crystal  system  theory  remark  reaction energy with each species adsorbed separately [eV]
C<sub>2</sub>H<sub>6</sub>* → C<sub>2</sub>H<sub>5</sub>* + H* on Al/Cu-terminated η2-CuAl(001) (axes b < c < a)  -  rev-vdW-DF2  not checked against measurements  -0.07
reaction Hf(cyclo[CCHCHCHCH])(NH)Cl* → Hf(NH)Cl* + cyclo[CCHCHCHCH]* on Hf/N-terminated HfN(100)  -  r2SCAN+rVV10//rev-vdW-DF2  this method puts whole depositions too far uphill  1.08
the reaction CH2CH* → CH2* + CH* on Al/Cu-terminated θ-CuAl2(101)  -  RPBE//rev-vdW-DF2  not checked against measurements  0.88
surface reaction HCOOH_ads → COOH_ads + H_ads on Ir(111) with 2.9 × 10¹⁴ cm⁻² of preadsorbed CH<sub>2</sub>CHCH<sub>2</sub>  1.03 nm² of surface per periodic cell  RPBE//rev-vdW-DF2  not checked against measurements  -0.38